{"formula": "hydroxylated α-cristobalite SiO2(101) (single silanols, 4.9 OH/nm²)", "case": "O atom (in C4H11HfO2; bonded to C and Hf; one of 2 alike) of the adsorbed product of the step O-Hf(OEt)3* → O-HfH(OEt)2* + MeCH=O (earlier: Hf(OEt)4 monomer binds at O-H and loses OEt as EtOH), at a coverage of 0.61/nm²", "xc": "r2SCAN ΔSCF on r2SCAN+rVV10 geometries", "remark": "not checked against measurements; the product may have lower forms", "core-level O 1s binding-energy shift (relative to O bonded to C and Hf in gaseous Hf(OEt)4, a mean over 4 such atoms) [eV]": 0.21, "initial-state part of the O 1s shift (relative to O bonded to C and Hf in gaseous Hf(OEt)4, a mean over 4 such atoms) [eV]": 0.76, "final-state (screening) part of the O 1s shift (relative to O bonded to C and Hf in gaseous Hf(OEt)4, a mean over 4 such atoms) [eV]": -0.55}
{"formula": "amorphous ZrO2/amorphous Al2O3 heterostructure", "case": "O atom (bonded to 1 Al at 1.77 Å and 3 Zr at 2.00 to 2.72 Å; 2.2 Å from the defect's centre; 0.3 Å into the amorphous ZrO2 from the interface) at an O vacancy (charge 0; 0.5 Å into the amorphous Al2O3 from the interface) in a stack", "xc": "PBEsol ΔSCF on HSE06 geometries", "remark": "atoms' shifts narrowly missed their lab check; one small model of the interface", "ΔBE(O 1s) vs. the interior mean of defect-free amorphous ZrO2 [eV]": 0.74, "initial-state part of ΔE_B(O 1s) w.r.t. the mean E_B of interior sites in amorphous ZrO2 with the defect absent [eV]": 0.37, "O 1s CLS, screening part (ref. mean line inside defect-free a-ZrO2) [eV]": 0.37}
{"formula": "fluorinated monoclinic HfO2(-111) with a surface F density of 18.3 × 10¹⁴ cm⁻²", "case": "O atom (bonded to O, and to Hf of the surface) of intact adsorbed O3, at a coverage of 0.76/nm²", "xc": "r2SCAN ΔSCF on r2SCAN+rVV10 geometries", "remark": "not checked against measurements; the surface is metastable, as it has a lower form; less sure, as electrons probably drifted into a level that the hole pulls down", "O 1s BE shift (reference: O attached to O in O3 vapor) [eV]": -1.51, "O 1s binding-energy shift due to final-state effects (relative to O bonded to O in O3 gas) [eV]": -3.24}
{"formula": "amorphous InGaZnO4 (cooled at 3 K/ps)", "case": "O atom (neighbours Ga at 1.86 Å (which has 4 O), Ga at 1.89 Å (4 O), In at 2.17 Å (4 O); 2.4 Å from the defect) at an O vacancy (charge 0; the missing O was bonded to 2 In and 1 Ga; nearest metals In at 1.4 Å, In at 2.3 Å, Ga at 2.4 Å, In at 3.1 Å and Zn at 3.2 Å)", "xc": "HSE06 ΔSCF on r2SCAN geometries", "remark": "not checked against measurements; a learned potential made the glass", "O 1s XPS binding energy shift vs. the mean over O atoms in the defect-free film [eV]": 0.36}
{"formula": "hydroxylated hexagonal La2O3(0001), with 10.0 OH per nm²", "case": "surface O atom (bonded to H and 3 La; donating an H bond to S; 0.7 Å below the adsorbate-free surface's top heavy atom) beside reacted H2S (split into SH (on La) and H (on O)), coverage 0.83 per nm²", "xc": "r2SCAN ΔSCF on r2SCAN+rVV10 geometries", "remark": "its lab check passed, but had no case like this; one of several forms of this termination; the surface is metastable, as it has a lower form; the substrate's O line converged slowly; other products may be lower; a little less sure, as it converged slowly", "O 1s core-level shift with respect to the substrate line [eV]": 2.03, "final-state contribution to the O 1s core-level shift relative to the substrate peak [eV]": 1.13}
{"formula": "a-InGaO (In:Ga = 1:1)", "case": "O atom (of a hydroxyl; neighbours Ga at 1.94 Å (which has 6 O), In at 2.09 Å (4 O); H at 1.002 Å; 1.0 Å from the defect) at interstitial H (charge -1; as a hydroxyl; nearest metals Ga at 2.3 Å, In at 2.6 Å, In at 2.7 Å, Ga at 2.7 Å and Ga at 2.7 Å)", "xc": "LAK ΔSCF on r2SCAN geometries", "remark": "a learned potential made the glass; metals trap two of the electrons, and in HSE06 such forms are almost never as stable as charge +1; includes a lasting rearrangement of the glass; without the cell's charged background, about 0.2 eV higher per unit of positive charge", "O 1s XPS binding energy shift vs. the mean over O atoms in the defect-free film [eV]": 0.43}
{"formula": "amorphous Si3N4 terminated with 4.3 F and 4.3 NH per nm²", "case": "O atom (in C2H3O2; bonded to C, and to Si of the surface) of reacted acetic acid (split into C2H3O2 (on Si) and H (on N)), at a coverage of 0.86/nm²", "xc": "PBEsol ΔSCF on r2SCAN+rVV10 geometries", "remark": "not checked against measurements; one small patch, and a learned potential made the glass; the surface is metastable, as it has a lower form; other products may be lower", "ΔBE(O 1s) vs. O bonded to C in AcOH(g) [eV]": -0.63}
{"formula": "amorphous In-Ga oxide (In:Ga = 1:2)", "case": "O atom (neighbours Ga at 1.87 Å (which has 5 O), Ga at 2.10 Å (5 O), In at 2.14 Å (6 O), In at 2.26 Å (5 O); 2.49 Å from the defect) at an O vacancy with one H 2.3 Å away (charge -1; as H on metal; the missing O was bonded to 1 In and 3 Ga; the metals nearest to the vacant site are Ga at 1.6 Å, Ga at 1.7 Å, Ga at 2.3 Å, In at 2.7 Å and Ga at 3.3 Å)", "xc": "r2SCAN ΔSCF", "remark": "not checked against measurements; a learned potential made the glass; metals trap two of the electrons, and in HSE06 such forms are almost never as stable as charge +1; without the cell's charged background, about 0.2 eV higher per unit of positive charge", "O 1s XPS binding energy shift vs. the mean over O atoms in the defect-free film [eV]": -0.95}